We ran HSE12s on the (110) surface of TaAu4 (space group I4/mmm) (film 8.2 angstroms in thickness) and found that its density of states within about 0.2 eV of the Fermi level is 0.464 states/eV per atom.

When BiIn3S6 (space group P21/m) is calculated with HSE06, the computed smallest direct gap is 2.443 eV and the hole mass (harmonic mean over directions) is 2.931 m_e.

We ran HSE06 on neutral Vac(Se) in ordered PbS0.25Se0.5Te0.25 (space group Cmmm) (32-atom host supercell) and found that its computed widest gap near the Fermi level is 0.450 eV and its computed gap between filled and empty levels is 0.450 eV.

We ran PBEsol on a (11-20) slab of ordered Mg0.25Cd0.5Hg0.25Te (thickness: approx. 9 Å) and found that its ionization potential is 5.29 eV.

When neutral Vac(Au) (4-fold site) in Au4GeP10 (space group R3m) (30-atom host supercell) is calculated with r2SCAN, the density of states within about 0.4 eV of the Fermi level is 0.180 states/eV per atom.

When pentaniobium trisilicide (Nb5Si3) (space group Fmmm) is calculated with WC, the density of states within about 0.4 eV of the Fermi level is 0.425 states/eV per atom.

When SrCa5Zn6 (space group Cmmm) is calculated with PBEsol, the density of states within about 0.4 eV of the Fermi level is 0.663 states/eV per atom.

We ran LDA on the (010) surface of Sc2Ru3Al (space group Cmmm) (film 19.7 angstroms in thickness) and found that its density of states within about 0.2 eV of the Fermi level is 0.975 states/eV per atom.